[r²SCAN] LiBaBi (P6_3/mmc): formation energy = -1.04 eV per atom
[HSE06] TaNb2HfC4 (P3m1): formation energy = -0.24 eV per atom
[GGA-PBEsol] RbCdIrBrCl5 (P1): formation energy = -1.08 eV per atom
[PET-OMat-S (machine-learned potential)] Ba2ZrS2Te2 (I4/mmm): formation energy = -1.73 eV per atom
[r2SCAN+D3(BJ)] Li2TeIBr5 (Cm): formation energy = -1.16 eV per atom
[GGA-PBEsol] WP (tungsten monophosphide) (I4_1md): formation energy = -0.46 eV per atom
[PET-OMat-S (machine-learned potential)] ordered K0.5Li0.5MgBi (P4mm): formation energy = -0.38 eV per atom
[AM05] MgZnAl (Imma): formation energy = -0.04 eV per atom
[r²SCAN] Ag2HgBr2I2 (P1): formation energy = -0.53 eV per atom
[rVV10] K2HfI6 (R-3): formation energy = -1.52 eV per atom
[PET-OMat-S (machine-learned potential)] ordered IrPTe0.25S0.75 (R3): formation energy = -0.62 eV per atom
[GGA-PBEsol] ordered CdGe0.5Si0.5As2 (I-4): formation energy = -0.08 eV per atom
[BEEF-vdW] La2Ag2Al (Immm): formation energy = -0.30 eV per atom
[LDA] ordered Hf0.5Ti0.5S2 (Imma) (remark: doubtful: it includes the strain energy of another functional's geometry): formation energy = -1.63 eV per atom
[MS-B86bl] CaCdAg4S4 (C2/m): formation energy = -0.44 eV per atom
[r2SCAN+D3(BJ)-ATM] Ag2PS4 (I-42m): formation energy = -0.25 eV per atom